Simulation summary

crystal  symmetry  method  total-energy difference E − E_Ama2 [meV/atom]
alpha-cristobalite SiO₂  P4₁2₁2, no. 92  non-SCC DFTB (tight binding)  0.300